First-principles data

Task: estimate the HLE17 result for orthorhombic AlInB₂N₄ in Pmm2.
Answer: electron effective mass 0.37 electron masses

Q: What does r²SCAN give for CsCuC2 in P4/mmm?
A: The electron effective mass is 0.44 electron masses.

Q: What does HSE06 give for monoclinic In₂ZnCu₂Se₃S₂ in Cm?
A: The electron effective mass is 0.12 electron masses.

Task: estimate the r²SCAN result for orthorhombic AgNaS in Cmme.
Answer: electron effective mass 0.45 electron masses

Q: What does PBEsol give for tetragonal InBiO₂S in P4mm (remark: doubtful)?
A: The electron effective mass is 0.36 electron masses.

Q: What does PBEsol give for MgCdZn2Te2S2 in Cm?
A: The electron effective mass is 0.13 electron masses.

Task: estimate the r²SCAN result for tetragonal barium aluminum niobate in P4/mmm (remark: doubtful).
Answer: electron effective mass 0.45 electron masses

Q: What does r²SCAN give for cubic AlCdIrTi in F-43m?
A: The electron effective mass is 1.62 electron masses.

Task: estimate the r2SCAN+D3(BJ) result for monoclinic ordered GeS₀.₅Se₁.₅ in Cm.
Answer: electron effective mass 0.53 electron masses

Q: What does r2SCAN+D3(BJ)-ATM give for monoclinic Zn₂HgSSe₂ in Cm?
A: The electron effective mass is 0.10 electron masses.

Q: What does r2SCAN+D3(BJ)-ATM give for MgLa2SiO6 in I4/m?
A: The electron effective mass is 0.60 electron masses.

Q: What does PBEsol give for cubic AuRb₂Cl in Fm-3m?
A: The electron effective mass is 0.51 electron masses.

Task: estimate the PBEsol+D3 result for monoclinic AuSbS₂ in Pm.
Answer: electron effective mass 0.33 electron masses

Task: estimate the TASK result for tetragonal PbSi₇C₈ in P-4m2.
Answer: electron effective mass 0.31 electron masses

Q: What does r²SCAN give for tetragonal MgBeGeTe₄ in I-4?
A: The electron effective mass is 0.35 electron masses.

Q: What does vdW-DF3-opt2 give for rhombohedral BiSr₂SbO₆ in R-3?
A: The electron effective mass is 0.49 electron masses.